Simulation summary

At the optB88-vdW//rev-vdW-DF2 level, surface-bound CH2OH on silicon-terminated CoSi2(111) (remark: the same calculation in rev-vdW-DF2 missed its lab check) shows a formation energy (against CH4(g), H2O(g) and H2(g)) of 1.10 eV. According to PW6B95-D3(BJ)//ωB97X-D3(BJ), the gas-phase reaction SiCl3(CH2CH2CH3) + Si(OH)(OSiH3)3 → Si(OSiH3)3(OSiCl2(CH2CH2CH3)) + HCl (second reactant: a molecular model of a lone silanol; surface modeled: silica) (remark: not checked against measurements; part of the path wasn't followed, so the barrier may be higher) has an activation enthalpy at 298 K (from separated reactants, singlet path) of 41.2 kJ/mol. At the transition-state theory on PBE0-D3(BJ) level, the gas-phase reaction ZnH(nPr) → ZnH2 + propene (remark: not checked against measurements) shows a log10 of the high-pressure rate constant in s⁻¹ (200 °C) of -6.3, a log10 of the high-pressure rate constant in s⁻¹ (300 °C) of -2.9 and a log10 of the high-pressure rate constant in s⁻¹ (400 °C) of -0.5. At the r2SCAN meta-GGA level, Zr segregated at the Σ7 (21-30)[0001] symmetric tilt grain boundary in hcp Ru (substitutional at a Ru site 0.8 Å from the GB plane, one solute per 0.61 nm²) (remark: this method missed its lab check) shows a segregation energy from a substitutional site in bulk Ru (negative if bound) of -0.90 eV. According to r2SCAN with HSE06 band edges, the point defect N_{O} in ceria (cerium dioxide) (remark: r2SCAN misplaces the host's 4f levels; an unsure finite-size correction; the host's gap may be too narrow; this method missed its lab check) has a transition level above valence band (+5/+4) of 1.08 eV and a transition level below conduction band (+5/+4) of 2.55 eV. At the r2SCAN+rVV10 level, the ligand transfer F* + AlCl(CH3)2 → Cl* + AlF(CH3)2, which hands Cl to a top Al atom (originally bonded to 2 O and 2 F) on fluorinated α-phase Al2O3(0001) with 10.2 F per square nanometre (1.37 nm^2 surface supercell) (remark: the starting site has a lower form) shows a zero-point correction to the activation barrier (from the adsorbed state) of 0.00 eV, a zero-point correction to the transition-state energy (relative to the separated reactants) of 0.04 eV, a zero-point correction to the adsorption energy before reaction of 0.04 eV and a zero-point correction to the reaction energy (from the separated reactants to the separated products) of -0.01 eV. According to transition-state theory on optB88-vdW//r2SCAN+rVV10, the reaction N-H* + BCl3 → N-BCl2* + HCl on non-crystalline Si3N4 with 4.3 surface NH2 and 4.3 surface NH per square nanometer (1.16 nm² periodic slab, gas held at 10 Pa) (remark: r2SCAN+rVV10 missed its lab check on sticking probabilities; its edge-sharing tetrahedra may be unusually reactive; one patch of a glass that a learned potential made; the slab has a lower form) has a log10 of the reaction probability per collision (250 °C) of 0.0. According to LAK ΔSCF on r2SCAN geometries, an O atom (bonded to 2 Hf at 2.02 to 2.17 Å and 1 W at 2.07 Å; 2.5 Å from the defect's centre; 1.9 Å into the orthorhombic Hf0.5Zr0.5O2 from the electrode's outer plane that the polarization points away from) at interstitial O (in the electrode's outer plane that the polarization points away from) in a stack of orthorhombic Hf0.5Zr0.5O2 sandwiched between W(001) electrodes with 6.0 additional O atoms/nm² (remark: atoms' shifts narrowly missed their lab check; one small model of the interface; the stack has a lower, rebuilt form; the shift's zero is unsure by a few tenths of an eV) has a core-level O 1s binding-energy shift (relative to the mean line 3 to 5.5 Å from the metal in the orthorhombic Hf0.5Zr0.5O2 without the defect) of -0.74 eV. According to rev-vdW-DF2, the fragmentation of adsorbed SiClOCH3 into CH3O and SiCl adspecies on Si-terminated TaSi2(10-12) has a O-Si distance in the transition state (breaking bond) of 2.29 Å, a magnitude of the transition state's imaginary frequency (rigid slab) of 102 cm-1, a net Bader charge on the adsorbate in the transition state of -0.90 e and a zero-point correction to the forward barrier of -0.02 eV. According to r2SCAN-D4//PBE0-D3(BJ), the gas-phase reaction Hf(NMe2)4(NH3) → Hf(NMe2)4 + NH3 (remark: not checked against measurements) has a bond dissociation enthalpy at 298 K of 40.9 kJ/mol. At the r2SCAN meta-GGA level, an In atom (bonded to 6 O at 2.11 to 2.43 Å) in amorphous indium gallium oxide with an atomic In:Ga ratio of 3:1 (defect-free, melt-quenched sample 3) (remark: such values missed their lab check, which had only other elements; a learned potential made the glass) shows a quadrupole coupling C_Q of ¹¹⁵In of 223 MHz and a field-gradient asymmetry η of 0.51. According to transition-state theory on r2SCAN+rVV10, bis(ethylcyclopentadienyl)ruthenium adsorbed on a full inhibitor layer of butanal (bound by butanal + H* → C4H9O*; 3.0 per nm²), less one molecule per cell, on hydroxylated m-ZrO2(-111) slab carrying 4.5 bridging OH per nm² (1.33 nm² periodic slab, gas held at 10 Pa) (remark: not checked against measurements; with estimated vibrations) has a log10 of the equilibrium fractional coverage by the intact molecule, ignoring reactions (250 °C) of -4.2. At the r2SCAN-D4/SMD//B3LYP-D4 level, the Si–N bond-breaking reaction between HF2⁻ and a cluster mimicking silicon nitride (Si(NH2)(OH)2-NHSiH3) under aqueous conditions (plus 3 explicit H2O, etchant conc. 1 M, proceeding associatively) (remark: this method missed its lab check) shows a Gibbs energy of the product complex relative to the separated reactants (25 °C) of -55.6 kJ/mol. According to ωB97X-D3(BJ), the product complex of the gas-phase reaction H2O + Si(OH)3(Si(OH)3) → SiH(OH)3 + Si(OH)4 (singlet; second reactant: a molecular model of an oxygen vacancy, which is an Si-Si bond; surface modeled: silica) has a H-O distance (bond that the reaction breaks) of 4.34 Å, a H-O Mayer bond order (bond that the reaction breaks) of 0.00, a Si-Si distance (bond that the reaction breaks) of 4.10 Å, a Si-Si Mayer bond order (bond that the reaction breaks) of 0.00, a H-Si distance (bond that the reaction forms) of 1.47 Å and a H-Si Mayer bond order (bond that the reaction forms) of 0.97. According to r2SCAN+rVV10, one HF molecule in amorphous SiO2 of low density (at one cell's bottleneck, in a ring of 11 Si and 11 O atoms, centred 2.77 Å from the nearest atom of the undisturbed glass, closest contact H to O 1.93 Å, at the transition state) (remark: the glass is a bond-switching model; one of the path's saddles is unconfirmed, so the barrier may be too low; a lower path may be missing) has a Bader charge of the molecule of -0.02 e, a bond length in the molecule of 0.938 Å, a largest displacement of an atom of the glass of 0.04 Å and a strain energy of the glass of 0.02 eV. According to ωB97M-V/C-PCM//B3LYP-D4 with no outer waters and a literature proton hydration energy, the aqueous half-reaction [Ce(HO2)3(H2O)4]⁺ + e⁻ ⇌ [Ce(HO2)3(H2O)3] + H2O (ligand, in any protonation state: peroxide) (remark: the same calculation in ωB97M-V/SMD missed its lab check) has a standard reduction potential vs SHE of 0.62 V.